Computed values

HfTi3C2 [P-3m1] by r²SCAN → B0 142 GPa
barium hexatitanate [P1̄, #2] by r²SCAN → B0 129 GPa
Li₈As₂Se [Immm, #71] by r2SCAN+rVV10 → B0 38 GPa
Mg₄Mn₅Te₃O₁₈ [P1̄, #2] by r2SCAN+U → B0 133 GPa